| Compound | Symmetry | System | Functional | Remark | Result | measured |
|---|---|---|---|---|---|---|
| rhombohedral Co3FeMg2 | No. 166 | neutral iron vacancy, 24-atom simulation cell, with respect to the elemental phases | HSE06 | doubtful: it includes the strain energy of another functional's geometry | E_f 1.54 eV | - |
| Ce2Br5 | P21/m | - | PET-OMat-S (machine-learned potential) | doubtful: it relaxed to a cell whose proportions differ from the given one's by over 8% | atomic volume 37.0 Å³/atom | - |
| CaBiO3 | C2/c | - | r²SCAN | - | calculated widest DOS gap near the Fermi level EF 1.280 eV; calculated E_LUMO − E_HOMO 1.280 eV | - |
| tetragonal MoW2Ge2Si4 | No. 107 | neutral tungsten-on-germanium antisite defect (next to 4 Mo, 5 Si and 1 W), 36 atoms/cell | HSE06 | - | density of states N(E) averaged over approximately EF ± 0.4 eV 0.196 states/eV per atom | - |
| trigonal Al2EuGe2(11-20) surface | No. 164 | slab thickness = 8.4 Å | HSE12 | doubtful: it includes the strain energy of another functional's geometry | surface formation energy 0.85 J/m2 | - |
| rock-salt TiC | Fm-3m | Si substituting for C, 1 in 27 | MS0 | - | density of states N(E) averaged over approximately EF ± 0.4 eV 0.141 states/eV per atom | - |
| tetragonal YMg5Ca2 | No. 139 | - | r2SCAN+D3(BJ)-ATM | - | atomic volume 27.3 Å³/atom | - |
| rhombohedral trizinc divanadate | No. 166 | - | PBEsol+DMFT | - | maximum PM-phase persistent d-shell moment 0.000 Bohr magnetons; largest instantaneous d-shell moment m_inst 1.480 Bohr magnetons | - |
| tetragonal Fe2SrP4 | No. 139 | - | N12 | - | density of states N(E) averaged over approximately EF ± 0.4 eV 0.574 states/eV per atom | - |
| orthorhombic Al2SSe2 | No. 44 | - | r²SCAN | - | heat of formation -1.09 eV atom⁻¹ | - |
| rhombohedral SnInI3 | No. 148 | - | r²SCAN | doubtful | electron effective mass m* 0.57 m₀ | - |
| orthorhombic Al3ZnAg4La2 | No. 21 | germanium dopant on an aluminum site (4-fold site), site fraction 1/9 | optB88-vdW | - | density of states N(E) averaged over approximately EF ± 0.4 eV 0.629 states/eV per atom | - |
| tetragonal Al4InPt3Ca2 | No. 115 | neutral indium interstitial, 30-atom simulation cell, with respect to the elemental phases | PBEsol | - | E_f 1.46 eV | - |
| Mn3Fe2Co2 | R-3m | (11-20) surface, 4.8 Å film | HISS | doubtful | density of states N(E) averaged over approximately EF ± 0.2 eV 0.266 states/eV per atom | - |
| cubic Zn2Ti3O(001) surface | No. 213 | slab thickness = 5.1 Å | HSE06 | doubtful: it includes the strain energy of another functional's geometry | surface formation energy 2.05 J/m2 | - |
| cubic PbSr3O4 | No. 221 | - | WC | - | direction-averaged hole mass mh (harmonic mean) 0.168 m₀; Hill-averaged shear modulus GH 58.19 GPa; Young's modulus (Voigt–Reuss–Hill average) 145.7 GPa; maximum phonon frequency at Γ (simulation cell) 285.8 cm-1; Hill-averaged Poisson ratio 0.252; isotropic aggregate VP 5.192 km/s | - |
| triclinic SbBO3 | No. 2 | 2D form, 4-layer-thick film | HSE03 | - | calculated direct band gap 4.563 eV | - |
| hexagonal BiCuCa | No. 186 | - | MACE-MPA-0 (machine-learned potential) | - | elastic stiffness coefficient c44 37.29 GPa; Hill-averaged Poisson ratio 0.246; isotropic aggregate VP 3.361 km/s; aggregate shear-wave velocity VS 1.951 km/s; Debye temperature from elastic constants 223.7 K | - |
| tetragonal ScAsTe(100) surface | No. 129 | slab thickness = 5.8 Å | PBEsol | - | E_vac − EF 4.58 eV | - |
| tetragonal ZrCo2Si2 | No. 139 | beryllium dopant on a cobalt site, site fraction 1/10 | TM | doubtful: it includes the strain energy of another functional's geometry | substitution energy E_sub 1.06 eV | - |
| BZrN2Cl | I-4m2 | (100) surface, 7.8 Å film | r²SCAN | - | EA 3.93 eV | - |
| tetragonal Zn8In3MgCa2 | No. 115 | - | MS0 | doubtful: it includes the strain energy of another functional's geometry | mixing energy relative to CaMg2Zn4 and CaIn2Zn4 in the I4/mmm structure -24.67 meV/atom | - |
| tetragonal Ga2NiRh3 | No. 123 | - | r²SCAN | - | total magnetic moment per atom 0.31 μB/atom | - |
| hexagonal lead monotelluride(11-20) surface | No. 194 | slab thickness = 11.2 Å | r²SCAN | - | calculated direct band gap 0.177 eV | bulk PbTe (rocksalt, Fm-3m): smallest direct gap = 0.32 eV (300 K) |
| Ga3BP4 | P-4m2 | Zn substituting for Ga (site 2 of 2), 1 in 12 | HSE06 | doubtful: it includes the strain energy of another functional's geometry | substitution energy E_sub 1.08 eV | - |
| tetragonal Al3Mn4Ta | No. 123 | - | r2SCAN+rVV10 | - | heat of formation -0.25 eV atom⁻¹ | - |
| tetragonal Al5Ni2TaTi2(101) surface | No. 127 | slab thickness = 7.1 Å | AM05 | - | density of states N(E) averaged over approximately EF ± 0.2 eV 0.831 states/eV per atom | - |
| rhombohedral ordered Cd0.6Zn0.4S0.2Se0.8(11-20) surface | No. 160 | slab thickness = 6.2 Å | r²SCAN | - | IP 5.95 eV | - |
| orthorhombic AuMg2Sr | No. 63 | potassium dopant on a strontium site, site fraction 1/8 | HSE06 | - | substitution energy E_sub 1.18 eV | - |
| monoclinic ordered Zr0.5Ti1.5CoGe | No. 6 | - | r²SCAN | - | heat of formation -0.52 eV atom⁻¹ | - |
| rhombohedral SrBaPBr(11-20) surface | No. 160 | slab thickness = 9.0 Å | MS0 | - | EA 1.63 eV | - |
| orthorhombic W2B2C | No. 44 | - | PBEsol | - | heat of formation 0.21 eV atom⁻¹ | - |